Relaxed structures from a DFT study of H at the Σ5 (310)[001] symmetric tilt grain boundary in fcc Au

They can include metastable forms and reference structures, such as a clean host or a free molecule. Learned potentials proposed many of the starting structures, and made any amorphous part.

A periodic cell (Au74H), relaxed in r2SCAN with the first 13 atoms held:
75
Lattice="4.1245 6.5214 0 -4.1245 6.5214 0 0 0 24.7819" pbc="T T T"
Au 1.026 4.708 0.21
Au -3.099 6.746 0.444
Au -0.873 2.308 0.667
Au -1.187 8.827 0.663
Au 1.033 7.198 1.321
Au -1.129 5.269 1.932
Au 3.186 5.262 1.931
Au -1.05 7.106 22.863
Au 3.113 7.107 22.861
Au 1.032 2.493 23.344
Au 1.032 8.75 23.654
Au -1.59 4.627 24.039
Au -0.486 11.145 24.031
Au 1.027 9.784 2.424
Au 1.037 3.199 2.587
Au -1.054 7.79 3.249
Au 3.115 7.788 3.255
Au -3.101 5.848 3.844
Au 1.032 5.828 3.864
Au -1.056 3.884 4.46
Au -1.011 10.405 4.497
Au 1.016 8.456 5.149
Au 1.04 1.926 5.153
Au -1.033 6.458 5.798
Au 3.081 6.477 5.819
Au 1.023 4.516 6.466
Au 1.03 11.027 6.484
Au -1.046 2.605 7.04
Au -1.033 9.098 7.132
Au -3.053 7.141 7.702
Au 0.953 7.148 7.74
Au -1.042 5.144 8.42
Au 3.085 5.123 8.364
Au 1.011 3.255 9.133
Au 1.019 9.701 9.253
Au 3.074 7.708 9.445
Au -1.072 7.809 9.769
Au -3.087 5.862 10.321
Au 0.961 5.945 10.414
Au -1.074 10.707 11.032
Au -1.045 4.175 11.15
Au 0.629 1.824 11.51
Au 1.801 8.206 11.787
Au -0.89 8.374 12.497
H 0.127 0.746 12.909
Au 1.054 4.152 13.015
Au 0.977 10.664 13.001
Au 3.029 6.054 13.461
Au -1.035 5.904 13.66
Au -3.06 7.934 14.352
Au 1.054 7.901 14.422
Au -1.038 3.349 14.892
Au -1.028 9.917 14.94
Au -3.108 5.306 15.625
Au 1.05 5.306 15.624
Au -1.043 7.261 16.296
Au 3.118 7.274 16.256
Au 1.032 2.698 16.916
Au 1.04 9.227 16.926
Au -1.012 4.641 17.57
Au -1.036 11.168 17.566
Au -3.093 6.583 18.227
Au 1.037 6.611 18.212
Au -1.036 2.032 18.894
Au -1.015 8.553 18.897
Au 1.037 3.973 19.544
Au 1.037 10.457 19.486
Au -0.963 5.93 20.166
Au 3.029 5.928 20.154
Au -3.092 7.919 20.757
Au 1.036 7.874 20.905
Au -1.06 3.291 21.566
Au -0.994 9.806 21.559
Au -3.096 5.344 21.877
Au 1.037 5.233 22.227

A periodic cell (Au74H), relaxed in r2SCAN with the first 13 atoms held:
75
Lattice="4.1245 6.5214 0 -4.1245 6.5214 0 0 0 24.7819" pbc="T T T"
Au 1.026 4.708 0.21
Au -3.099 6.746 0.444
Au -0.873 2.308 0.667
Au -1.187 8.827 0.663
Au 1.033 7.198 1.321
Au -1.129 5.269 1.932
Au 3.186 5.262 1.931
Au -1.05 7.106 22.863
Au 3.113 7.107 22.861
Au 1.032 2.493 23.344
Au 1.032 8.75 23.654
Au -1.59 4.627 24.039
Au -0.486 11.145 24.031
Au 1.032 9.791 2.425
Au 1.037 3.22 2.59
Au -1.051 7.813 3.254
Au 3.12 7.814 3.254
Au -3.095 5.883 3.836
Au 1.035 5.867 3.862
Au -1.044 3.926 4.478
Au -1.007 10.441 4.492
Au 1.039 1.975 5.166
Au 1.032 8.514 5.15
Au -1.031 6.535 5.811
Au 3.097 6.543 5.813
Au 1.04 4.591 6.452
Au 1.037 11.12 6.458
Au -1.021 2.665 7.082
Au -1.031 9.18 7.119
Au 1.021 7.216 7.739
Au -3.073 7.229 7.776
Au -1.049 5.271 8.399
Au 3.113 5.272 8.385
Au 1.021 3.313 9.126
Au 1.04 9.867 9.078
Au 3.117 7.862 9.609
Au -0.996 7.897 9.681
Au 1.028 5.88 10.371
Au -3.159 6.041 10.568
Au -1.094 4.118 11.001
Au -0.999 10.643 10.97
H -1.967 7.276 11.122
Au 1.178 8.355 11.542
Au -0.258 1.723 12.247
Au -1.438 8.361 12.513
Au 1.024 4.237 12.834
Au 0.982 10.743 12.966
Au 3.029 5.986 13.625
Au -1.031 5.888 13.715
Au 0.975 7.839 14.27
Au -3.108 7.747 14.59
Au -1.044 3.212 14.764
Au -1.06 9.815 14.878
Au 1.016 5.167 15.598
Au -3.101 5.151 15.658
Au -0.996 7.186 16.343
Au 3.019 7.187 16.291
Au 1.032 9.131 16.884
Au 1.016 2.635 17.005
Au -1.026 4.546 17.548
Au -1.05 11.076 17.545
Au -3.109 6.513 18.221
Au 1.026 6.518 18.23
Au -1.065 1.966 18.904
Au -1.01 8.494 18.915
Au 1.028 10.408 19.472
Au 1.022 3.931 19.579
Au -0.977 5.881 20.161
Au 3.031 5.873 20.153
Au -3.101 7.881 20.76
Au 1.032 7.832 20.911
Au -1.073 3.262 21.566
Au -0.993 9.78 21.56
Au -3.097 5.316 21.874
Au 1.031 5.224 22.233

A periodic cell (Au74H), relaxed in r2SCAN with the first 13 atoms held:
75
Lattice="4.1245 6.5214 0 -4.1245 6.5214 0 0 0 24.7819" pbc="T T T"
Au 1.026 4.708 0.21
Au -3.099 6.746 0.444
Au -0.873 2.308 0.667
Au -1.187 8.827 0.663
Au 1.033 7.198 1.321
Au -1.129 5.269 1.932
Au 3.186 5.262 1.931
Au -1.05 7.106 22.863
Au 3.113 7.107 22.861
Au 1.032 2.493 23.344
Au 1.032 8.75 23.654
Au -1.59 4.627 24.039
Au -0.486 11.145 24.031
Au 1.028 9.782 2.423
Au 1.038 3.194 2.588
Au -1.052 7.787 3.249
Au 3.121 7.783 3.254
Au -3.098 5.838 3.847
Au 1.036 5.825 3.862
Au -1.051 3.877 4.459
Au -1.011 10.397 4.495
Au 1.021 8.449 5.145
Au 1.045 1.912 5.157
Au -1.028 6.448 5.798
Au 3.092 6.467 5.821
Au 1.034 4.501 6.464
Au 1.031 11.018 6.478
Au -1.029 2.592 7.031
Au -1.032 9.082 7.138
Au -3.023 7.133 7.727
Au 0.96 7.135 7.725
Au -1.032 5.112 8.407
Au 3.093 5.109 8.359
Au 1.036 3.192 9.188
Au 1.034 9.716 9.201
Au 3.091 7.697 9.432
Au -1.021 7.796 9.82
Au -3.046 5.876 10.342
Au 0.981 5.857 10.342
Au -1.025 10.703 11.027
Au -1.043 4.157 11.163
Au 0.496 1.737 11.638
Au 1.568 8.23 11.647
H 3.102 7.445 12.344
Au -1.032 8.413 12.546
Au 1.072 4.166 12.995
Au 0.986 10.672 13.013
Au 3.096 6.082 13.537
Au -1.036 5.916 13.654
Au -3.108 7.921 14.377
Au 1.04 7.922 14.378
Au -1.027 3.361 14.891
Au -1.04 9.953 14.952
Au -3.102 5.33 15.631
Au 1.036 5.331 15.62
Au -1.039 7.284 16.294
Au 3.095 7.304 16.269
Au 1.028 2.721 16.935
Au 1.03 9.243 16.905
Au -1.022 4.657 17.567
Au -1.045 11.187 17.567
Au -3.099 6.597 18.227
Au 1.032 6.625 18.219
Au -1.046 2.045 18.896
Au -1.02 8.564 18.894
Au 1.03 10.467 19.477
Au 1.026 3.988 19.552
Au -0.967 5.942 20.166
Au 3.027 5.937 20.157
Au -3.094 7.926 20.756
Au 1.031 7.884 20.907
Au -1.064 3.295 21.566
Au -0.999 9.812 21.555
Au -3.097 5.346 21.876
Au 1.035 5.237 22.229

A periodic cell (Au74H), relaxed in r2SCAN with the first 13 atoms held:
75
Lattice="4.1245 6.5214 0 -4.1245 6.5214 0 0 0 24.7819" pbc="T T T"
Au 1.026 4.708 0.21
Au -3.099 6.746 0.444
Au -0.873 2.308 0.667
Au -1.187 8.827 0.663
Au 1.033 7.198 1.321
Au -1.129 5.269 1.932
Au 3.186 5.262 1.931
Au -1.05 7.106 22.863
Au 3.113 7.107 22.861
Au 1.032 2.493 23.344
Au 1.032 8.75 23.654
Au -1.59 4.627 24.039
Au -0.486 11.145 24.031
Au 1.027 9.781 2.429
Au 1.039 3.195 2.589
Au -1.052 7.787 3.253
Au 3.121 7.785 3.252
Au -3.098 5.839 3.849
Au 1.034 5.826 3.863
Au -1.052 3.875 4.463
Au -1.011 10.4 4.5
Au 1.04 1.918 5.164
Au 1.022 8.45 5.156
Au -1.029 6.451 5.803
Au 3.09 6.477 5.812
Au 1.02 4.506 6.464
Au 1.046 11.021 6.483
Au -1.031 2.599 7.061
Au -1.036 9.082 7.131
Au -3.034 7.116 7.729
Au 0.963 7.128 7.742
Au 3.09 5.12 8.33
Au -1.018 5.154 8.46
Au 0.989 3.207 9.164
Au 1.074 9.714 9.169
Au 3.097 7.684 9.46
Au -1.052 7.791 9.791
Au -3.088 5.882 10.4
Au 1.024 5.942 10.423
Au -1.02 10.54 10.89
Au -1.014 4.234 11.204
Au 0.457 1.765 11.66
Au 1.663 8.361 11.701
H 1.872 5.589 12.181
Au -1.01 8.348 12.527
Au 0.893 10.762 12.975
Au 1.119 4.127 13.05
Au 3.113 6.315 13.305
Au -1.054 5.892 13.702
Au -3.116 7.946 14.366
Au 1.033 7.935 14.383
Au -1.047 3.347 14.873
Au -1.029 9.912 14.966
Au -3.152 5.334 15.599
Au 1.049 5.322 15.628
Au 3.085 7.279 16.233
Au -1.042 7.259 16.295
Au 1.02 2.712 16.941
Au 1.04 9.246 16.91
Au -1.035 4.649 17.56
Au -1.045 11.182 17.563
Au -3.103 6.596 18.213
Au 1.033 6.623 18.216
Au -1.046 2.041 18.887
Au -1.02 8.561 18.888
Au 1.025 10.466 19.483
Au 1.027 3.986 19.552
Au -0.971 5.934 20.159
Au 3.027 5.934 20.156
Au -3.096 7.925 20.751
Au 1.03 7.879 20.902
Au -1.066 3.291 21.566
Au -0.998 9.807 21.558
Au -3.097 5.35 21.877
Au 1.033 5.237 22.228

A periodic cell (Au73H), relaxed in r2SCAN with the first 13 atoms held:
74
Lattice="4.1245 6.5214 0 -4.1245 6.5214 0 0 0 24.7819" pbc="T T T"
Au 1.026 4.708 0.21
Au -3.099 6.746 0.444
Au -0.873 2.308 0.667
Au -1.187 8.827 0.663
Au 1.033 7.198 1.321
Au -1.129 5.269 1.932
Au 3.186 5.262 1.931
Au -1.05 7.106 22.863
Au 3.113 7.107 22.861
Au 1.032 2.493 23.344
Au 1.032 8.75 23.654
Au -1.59 4.627 24.039
Au -0.486 11.145 24.031
Au 1.029 9.789 2.467
Au 1.031 3.228 2.613
Au -1.052 7.825 3.273
Au 3.113 7.823 3.277
Au -3.095 5.893 3.862
Au 1.031 5.882 3.893
Au -1.048 3.95 4.52
Au -1.017 10.47 4.524
Au 1.029 2 5.212
Au 1.03 8.54 5.209
Au -1.032 6.58 5.856
Au 3.092 6.576 5.861
Au 1.031 4.644 6.51
Au 1.03 11.161 6.52
Au -1.03 2.706 7.159
Au -1.038 9.225 7.164
Au -3.099 7.271 7.836
Au 1.036 7.28 7.836
Au -1.033 5.346 8.47
Au 3.092 5.34 8.489
Au 1.029 3.404 9.133
Au 1.02 9.919 9.137
Au -1.037 7.962 9.787
Au 3.102 7.973 9.788
Au -3.084 6.04 10.485
Au 1.019 6.032 10.471
Au -1.041 4.077 11.097
Au -1.038 10.61 11.116
Au 1.014 2.164 11.731
Au 1.034 8.668 11.715
Au 3.078 6.72 12.437
Au -1.02 6.75 12.542
Au -2.973 4.726 13.012
Au 0.949 4.725 13.031
Au -1.101 9.453 13.856
Au -3.208 7.61 14.27
Au 1.144 7.622 14.273
H 0.028 10.781 14.406
Au -0.982 3.282 14.698
Au -3.061 5.167 15.722
Au 1 5.176 15.695
Au -1.029 7.266 16.085
Au 3.094 7.124 16.228
Au 1.034 2.582 16.778
Au 1.061 9.082 16.793
Au -1.045 11.025 17.53
Au -1.02 4.505 17.553
Au -3.077 6.526 18.18
Au 1.019 6.54 18.181
Au -1.024 8.471 18.801
Au -1.031 1.938 18.884
Au 1.025 10.374 19.425
Au 1.029 3.899 19.494
Au -0.964 5.872 20.131
Au 3.021 5.873 20.143
Au -3.068 7.868 20.739
Au 1.015 7.836 20.88
Au -1.063 3.25 21.545
Au -1.008 9.781 21.527
Au -3.095 5.292 21.845
Au 1.025 5.217 22.21

A periodic cell (Au73H), relaxed in r2SCAN with the first 13 atoms held:
74
Lattice="4.1245 6.5214 0 -4.1245 6.5214 0 0 0 24.7819" pbc="T T T"
Au 1.026 4.708 0.21
Au -3.099 6.746 0.444
Au -0.873 2.308 0.667
Au -1.187 8.827 0.663
Au 1.033 7.198 1.321
Au -1.129 5.269 1.932
Au 3.186 5.262 1.931
Au -1.05 7.106 22.863
Au 3.113 7.107 22.861
Au 1.032 2.493 23.344
Au 1.032 8.75 23.654
Au -1.59 4.627 24.039
Au -0.486 11.145 24.031
Au 1.03 9.797 2.446
Au 1.033 3.228 2.613
Au -1.047 7.831 3.279
Au 3.115 7.829 3.278
Au -3.092 5.897 3.852
Au 1.033 5.891 3.889
Au -1.044 3.949 4.528
Au -1.02 10.475 4.533
Au 1.032 2.006 5.216
Au 1.031 8.554 5.192
Au -1.029 6.59 5.858
Au 3.104 6.586 5.855
Au 1.023 4.638 6.501
Au 1.039 11.147 6.506
Au -1.038 2.712 7.198
Au -1.018 9.225 7.189
Au -3.087 7.278 7.843
Au 1.045 7.264 7.815
Au 3.1 5.335 8.424
Au -1.023 5.351 8.439
Au 1.053 3.394 9.154
Au 1.024 9.941 9.282
Au 2.971 7.913 9.73
Au -0.929 7.913 9.75
Au -3.013 6.141 10.598
Au -0.909 4.296 10.982
Au -1.147 10.843 10.988
H -0.009 0.969 11.11
Au 0.983 6.492 11.424
Au -1.059 1.859 12.436
Au -1.019 8.392 12.41
Au 1.019 10.477 12.801
Au 1.03 3.82 12.944
Au -1.049 5.804 13.482
Au 3.062 5.781 13.528
Au -3.094 7.725 14.26
Au 1.017 7.724 14.264
Au -1.058 3.229 14.886
Au -1.031 9.743 14.905
Au -3.102 5.168 15.512
Au 1.006 5.151 15.574
Au -1.046 7.118 16.193
Au 3.088 7.123 16.189
Au 1.019 9.09 16.847
Au 1.017 2.57 16.895
Au -1.05 4.529 17.511
Au -1.038 11.055 17.511
Au -3.105 6.492 18.175
Au 1.024 6.509 18.167
Au -1.055 1.939 18.845
Au -1.026 8.463 18.842
Au 1.02 3.912 19.519
Au 1.022 10.377 19.451
Au -0.977 5.865 20.122
Au 3.025 5.862 20.124
Au -3.099 7.877 20.737
Au 1.026 7.824 20.884
Au -1.069 3.252 21.544
Au -1.004 9.773 21.536
Au -3.097 5.311 21.856
Au 1.031 5.221 22.212

A periodic cell (Au74), relaxed in r2SCAN with the first 13 atoms held:
74
Lattice="4.1245 6.5214 0 -4.1245 6.5214 0 0 0 24.7819" pbc="T T T"
Au 1.026 4.708 0.21
Au -3.099 6.746 0.444
Au -0.873 2.308 0.667
Au -1.187 8.827 0.663
Au 1.033 7.198 1.321
Au -1.129 5.269 1.932
Au 3.186 5.262 1.931
Au -1.05 7.106 22.863
Au 3.113 7.107 22.861
Au 1.032 2.493 23.344
Au 1.032 8.75 23.654
Au -1.59 4.627 24.039
Au -0.486 11.145 24.031
Au 1.029 9.792 2.426
Au 1.031 3.205 2.598
Au -1.052 7.806 3.259
Au 3.111 7.804 3.258
Au -3.097 5.865 3.842
Au 1.027 5.85 3.867
Au -1.053 3.901 4.495
Au -1.019 10.424 4.501
Au 1.025 1.951 5.183
Au 1.024 8.49 5.166
Au -1.039 6.521 5.816
Au 3.085 6.521 5.816
Au 1.022 4.566 6.452
Au 1.024 11.068 6.469
Au -1.059 2.612 7.141
Au -1.022 9.135 7.144
Au -3.105 7.191 7.768
Au 1.019 7.174 7.796
Au -1.026 5.235 8.369
Au 3.065 5.235 8.371
Au 1.022 3.314 9.036
Au 1.015 9.769 9.22
Au -0.949 7.769 9.712
Au 2.981 7.769 9.711
Au -3.105 5.849 10.313
Au -0.88 4.224 10.96
Au -1.215 10.77 10.971
Au 1.003 6.322 11.225
Au 1.012 1.818 11.424
Au 2.527 8.447 12.385
Au -0.508 8.461 12.389
Au 1.018 10.849 12.761
Au 1.016 4.041 13.074
Au -1.024 5.966 13.558
Au 3.059 5.964 13.564
Au -3.107 7.847 14.201
Au 1.015 7.741 14.544
Au -1.078 3.282 14.866
Au -1.01 9.808 14.871
Au -3.102 5.232 15.521
Au 1.015 5.173 15.662
Au -1.109 7.184 16.275
Au 3.148 7.187 16.271
Au 1.02 2.613 16.896
Au 1.022 9.181 16.929
Au -1.049 4.571 17.542
Au -1.033 11.094 17.535
Au -3.106 6.513 18.224
Au 1.025 6.557 18.196
Au -1.048 1.979 18.885
Au -1.03 8.501 18.879
Au 1.023 3.937 19.525
Au 1.024 10.411 19.491
Au -0.969 5.888 20.149
Au 3.02 5.885 20.147
Au -3.097 7.898 20.754
Au 1.026 7.841 20.899
Au -1.069 3.268 21.56
Au -1.002 9.789 21.551
Au -3.097 5.333 21.873
Au 1.03 5.223 22.222

A periodic cell (Au73H), relaxed in r2SCAN with the first 13 atoms held:
74
Lattice="4.1245 6.5214 0 -4.1245 6.5214 0 0 0 24.7819" pbc="T T T"
Au 1.026 4.708 0.21
Au -3.099 6.746 0.444
Au -0.873 2.308 0.667
Au -1.187 8.827 0.663
Au 1.033 7.198 1.321
Au -1.129 5.269 1.932
Au 3.186 5.262 1.931
Au -1.05 7.106 22.863
Au 3.113 7.107 22.861
Au 1.032 2.493 23.344
Au 1.032 8.75 23.654
Au -1.59 4.627 24.039
Au -0.486 11.145 24.031
Au 1.027 9.795 2.446
Au 1.029 3.229 2.611
Au -1.054 7.828 3.277
Au 3.109 7.827 3.279
Au -3.098 5.895 3.857
Au 1.026 5.887 3.888
Au -1.059 3.945 4.527
Au -1.023 10.47 4.535
Au 1.024 2.003 5.211
Au 1.019 8.55 5.199
Au -1.044 6.588 5.854
Au 3.09 6.59 5.856
Au 1.017 4.62 6.486
Au 1.017 11.141 6.51
Au -1.042 2.702 7.197
Au -1.042 9.213 7.209
Au 1.014 7.241 7.811
Au -3.109 7.263 7.868
Au -1.061 5.333 8.413
Au 3.092 5.343 8.418
Au 1.049 3.413 9.178
Au 0.993 9.951 9.257
Au -0.983 7.85 9.742
Au 2.947 7.899 9.704
Au -0.962 4.316 10.948
H 0.036 1.136 11.039
Au -1.075 10.879 10.972
Au -2.911 6.342 11.317
Au 1.005 6.479 11.393
Au -1.045 1.88 12.416
Au -1.016 8.393 12.392
Au 1.05 3.848 12.904
Au 1.032 10.373 12.854
Au -1.013 5.782 13.499
Au 3.109 5.783 13.499
Au -3.08 7.732 14.262
Au 1.041 7.726 14.251
Au -1.025 3.221 14.896
Au -1.026 9.742 14.901
Au -3.085 5.166 15.531
Au 1.03 5.163 15.546
Au -1.027 7.116 16.191
Au 3.104 7.116 16.189
Au 1.033 9.088 16.848
Au 1.036 2.565 16.886
Au -1.026 4.527 17.508
Au -1.033 11.053 17.508
Au -3.09 6.489 18.182
Au 1.036 6.509 18.166
Au -1.044 1.938 18.843
Au -1.014 8.46 18.842
Au 1.032 10.379 19.449
Au 1.031 3.907 19.511
Au -0.967 5.862 20.123
Au 3.031 5.86 20.123
Au -3.092 7.878 20.737
Au 1.032 7.824 20.884
Au -1.065 3.251 21.542
Au -0.999 9.772 21.538
Au -3.093 5.311 21.856
Au 1.033 5.22 22.209

A periodic cell (Au74), relaxed in r2SCAN with the first 13 atoms held:
74
Lattice="4.1245 6.5214 0 -4.1245 6.5214 0 0 0 24.7819" pbc="T T T"
Au 1.026 4.708 0.21
Au -3.099 6.746 0.444
Au -0.873 2.308 0.667
Au -1.187 8.827 0.663
Au 1.033 7.198 1.321
Au -1.129 5.269 1.932
Au 3.186 5.262 1.931
Au -1.05 7.106 22.863
Au 3.113 7.107 22.861
Au 1.032 2.493 23.344
Au 1.032 8.75 23.654
Au -1.59 4.627 24.039
Au -0.486 11.145 24.031
Au 1.03 9.805 2.423
Au 1.03 3.258 2.616
Au -1.071 7.861 3.262
Au 3.127 7.859 3.263
Au -3.098 5.941 3.834
Au 1.026 5.948 3.843
Au -1.072 3.992 4.514
Au -1.003 10.514 4.516
Au 1.024 8.625 5.144
Au 1.023 2.087 5.233
Au -1.103 6.675 5.825
Au 3.146 6.681 5.831
Au 1.023 4.718 6.339
Au 1.019 11.241 6.487
Au -1.067 2.867 7.27
Au -1.021 9.389 7.266
Au 1.013 7.259 7.584
Au -3.105 7.597 7.929
Au -1.2 5.642 8.488
Au 3.23 5.647 8.489
Au 1.015 4.067 8.998
Au 1.011 10.32 9.23
Au -0.481 8.011 9.76
Au 2.498 8.01 9.764
Au 1.008 1.91 10.615
Au -0.992 4.185 11.01
Au -1.113 10.721 11.011
Au 1.004 6.228 11.493
Au -3.108 5.966 11.672
Au -1.016 8.114 12.448
Au 3.041 8.108 12.453
Au 1.014 3.615 12.985
Au 1.013 10.05 12.963
Au -1.027 5.54 13.616
Au 3.058 5.541 13.62
Au -3.11 7.524 14.318
Au 1.014 7.52 14.323
Au -1.039 3.005 14.974
Au -1.054 9.527 14.972
Au -3.106 4.973 15.603
Au 1.016 4.965 15.6
Au -1.053 6.944 16.253
Au 3.088 6.943 16.253
Au 1.017 2.397 16.937
Au 1.019 8.929 16.905
Au -1.038 4.387 17.562
Au -1.047 10.908 17.559
Au -3.105 6.358 18.24
Au 1.021 6.376 18.192
Au -1.057 1.826 18.884
Au -1.026 8.348 18.88
Au 1.021 3.813 19.541
Au 1.022 10.281 19.485
Au -0.964 5.781 20.154
Au 3.014 5.777 20.152
Au -3.099 7.818 20.767
Au 1.026 7.76 20.898
Au -1.074 3.21 21.56
Au -0.998 9.73 21.553
Au -3.097 5.27 21.863
Au 1.029 5.195 22.23

A periodic cell (Au74H), relaxed in r2SCAN with the first 13 atoms held:
75
Lattice="4.1245 6.5214 0 -4.1245 6.5214 0 0 0 24.7819" pbc="T T T"
Au 1.026 4.708 0.21
Au -3.099 6.746 0.444
Au -0.873 2.308 0.667
Au -1.187 8.827 0.663
Au 1.033 7.198 1.321
Au -1.129 5.269 1.932
Au 3.186 5.262 1.931
Au -1.05 7.106 22.863
Au 3.113 7.107 22.861
Au 1.032 2.493 23.344
Au 1.032 8.75 23.654
Au -1.59 4.627 24.039
Au -0.486 11.145 24.031
Au 1.026 9.784 2.422
Au 1.036 3.194 2.586
Au -1.054 7.789 3.247
Au 3.113 7.786 3.254
Au -3.101 5.844 3.841
Au 1.031 5.825 3.859
Au -1.056 3.881 4.464
Au -1.016 10.402 4.495
Au 1.012 8.458 5.147
Au 1.04 1.921 5.152
Au -1.033 6.456 5.792
Au 3.083 6.471 5.811
Au 1.025 4.503 6.463
Au 1.024 11.023 6.477
Au -1.039 2.594 7.041
Au -1.045 9.09 7.148
Au -3.048 7.146 7.705
Au 0.963 7.138 7.72
Au -1.033 5.138 8.388
Au 3.078 5.122 8.354
Au 1.022 3.188 9.206
Au 1.013 9.704 9.199
Au 3.078 7.711 9.458
Au -1.033 7.807 9.811
Au -3.063 5.899 10.287
Au 0.976 5.873 10.355
Au -1.024 10.718 11.016
Au -1.026 4.066 11.064
Au 0.412 1.671 11.718
Au 1.622 8.178 11.716
H -1.85 5.169 12.319
Au -1.05 8.427 12.534
Au 1.084 4.158 12.986
Au 0.933 10.617 13.07
Au 3.075 6.178 13.309
Au -0.996 5.95 13.729
Au -3.132 7.904 14.388
Au 1.053 7.916 14.392
Au -1.013 3.342 14.91
Au -1.051 9.929 14.965
Au -3.125 5.318 15.645
Au 1.067 5.318 15.617
Au -1.035 7.266 16.309
Au 3.095 7.264 16.251
Au 1.035 2.705 16.944
Au 1.038 9.235 16.915
Au -1.013 4.647 17.569
Au -1.045 11.17 17.579
Au -3.1 6.59 18.232
Au 1.042 6.619 18.221
Au -1.042 2.039 18.891
Au -1.013 8.553 18.9
Au 1.034 10.46 19.486
Au 1.028 3.981 19.56
Au -0.966 5.933 20.164
Au 3.029 5.929 20.162
Au -3.096 7.922 20.757
Au 1.035 7.876 20.907
Au -1.065 3.289 21.569
Au -0.995 9.806 21.56
Au -3.095 5.347 21.879
Au 1.033 5.237 22.231

A periodic cell (Au74), relaxed in r2SCAN with the first 13 atoms held:
74
Lattice="4.1245 6.5214 0 -4.1245 6.5214 0 0 0 24.7819" pbc="T T T"
Au 1.026 4.708 0.21
Au -3.099 6.746 0.444
Au -0.873 2.308 0.667
Au -1.187 8.827 0.663
Au 1.033 7.198 1.321
Au -1.129 5.269 1.932
Au 3.186 5.262 1.931
Au -1.05 7.106 22.863
Au 3.113 7.107 22.861
Au 1.032 2.493 23.344
Au 1.032 8.75 23.654
Au -1.59 4.627 24.039
Au -0.486 11.145 24.031
Au 1.027 9.784 2.436
Au 1.038 3.2 2.595
Au -1.052 7.792 3.258
Au 3.118 7.789 3.26
Au -3.098 5.846 3.853
Au 1.035 5.833 3.871
Au -1.05 3.887 4.476
Au -1.013 10.41 4.51
Au 1.043 1.927 5.172
Au 1.021 8.464 5.163
Au -1.03 6.466 5.816
Au 3.092 6.489 5.828
Au 1.021 4.524 6.484
Au 1.041 11.038 6.497
Au -1.028 2.616 7.068
Au -1.035 9.104 7.152
Au -3.032 7.145 7.749
Au 0.965 7.151 7.748
Au 3.092 5.141 8.36
Au -1.036 5.168 8.468
Au 1.007 3.237 9.198
Au 1.053 9.752 9.211
Au 3.092 7.712 9.467
Au -1.031 7.836 9.811
Au -3.069 5.937 10.428
Au 1 5.929 10.424
Au -1.032 10.667 10.979
Au -1.038 4.222 11.207
Au 0.436 1.809 11.684
Au 1.633 8.314 11.69
Au -1.033 8.4 12.541
Au 1.137 4.221 13.005
Au 0.92 10.729 13.019
Au 3.098 6.266 13.154
Au -1.037 5.912 13.664
Au -3.131 7.901 14.357
Au 1.062 7.896 14.356
Au -1.03 3.344 14.841
Au -1.041 9.925 14.953
Au -3.123 5.32 15.614
Au 1.052 5.319 15.606
Au 3.092 7.267 16.218
Au -1.038 7.265 16.273
Au 1.017 2.704 16.915
Au 1.039 9.228 16.885
Au -1.026 4.64 17.55
Au -1.045 11.173 17.552
Au -3.102 6.591 18.207
Au 1.033 6.616 18.2
Au -1.047 2.034 18.878
Au -1.021 8.552 18.879
Au 1.029 3.978 19.539
Au 1.027 10.456 19.468
Au 3.027 5.928 20.148
Au -0.969 5.931 20.152
Au -3.098 7.92 20.748
Au 1.031 7.875 20.898
Au -1.065 3.289 21.56
Au -1 9.806 21.55
Au -3.096 5.341 21.87
Au 1.032 5.235 22.223

A periodic cell (Au74H), relaxed in r2SCAN with the first 13 atoms held:
75
Lattice="4.1245 6.5214 0 -4.1245 6.5214 0 0 0 24.7819" pbc="T T T"
Au 1.026 4.708 0.21
Au -3.099 6.746 0.444
Au -0.873 2.308 0.667
Au -1.187 8.827 0.663
Au 1.033 7.198 1.321
Au -1.129 5.269 1.932
Au 3.186 5.262 1.931
Au -1.05 7.106 22.863
Au 3.113 7.107 22.861
Au 1.032 2.493 23.344
Au 1.032 8.75 23.654
Au -1.59 4.627 24.039
Au -0.486 11.145 24.031
Au 1.028 9.786 2.425
Au 1.04 3.206 2.589
Au -1.052 7.8 3.253
Au 3.123 7.798 3.253
Au -3.096 5.86 3.843
Au 1.036 5.845 3.863
Au -1.048 3.901 4.465
Au -1.011 10.426 4.498
Au 1.026 8.486 5.148
Au 1.045 1.945 5.165
Au -1.027 6.487 5.808
Au 3.095 6.513 5.813
Au 1.019 4.555 6.464
Au 1.049 11.072 6.473
Au -1.024 2.644 7.057
Au -1.03 9.123 7.125
Au -3.026 7.169 7.745
Au 0.969 7.172 7.727
Au 3.101 5.171 8.337
Au -1.044 5.221 8.494
Au 1.001 3.279 9.104
Au 1.069 9.797 9.116
Au 3.092 7.743 9.458
Au -1.018 7.827 9.818
Au 1.051 5.934 10.402
Au -3.124 5.962 10.449
Au -1.032 10.527 10.909
Au -1.049 4.33 11.253
Au 0.52 1.969 11.586
Au 1.534 8.448 11.583
Au 3.171 6.378 12.641
Au -1.035 8.348 12.611
Au 1.169 4.2 13.05
Au 0.863 10.724 13.068
H 1.941 5.687 13.693
Au -1.084 5.863 13.72
Au -3.218 7.802 14.306
Au 1.137 7.852 14.315
Au -1.022 3.292 14.859
Au -1.029 9.817 15.021
Au -3.134 5.27 15.666
Au 1.04 5.277 15.671
Au -1.046 7.206 16.27
Au 3.095 7.225 16.272
Au 1.014 2.64 16.908
Au 1.056 9.166 16.889
Au -1.024 4.589 17.582
Au -1.043 11.125 17.576
Au -3.093 6.555 18.239
Au 1.029 6.584 18.222
Au -1.04 2.01 18.912
Au -1.024 8.514 18.877
Au 1.019 10.42 19.475
Au 1.036 3.946 19.551
Au -0.964 5.899 20.169
Au 3.024 5.9 20.159
Au -3.091 7.901 20.763
Au 1.031 7.855 20.902
Au -1.067 3.277 21.575
Au -0.996 9.79 21.557
Au -3.097 5.327 21.87
Au 1.033 5.23 22.231
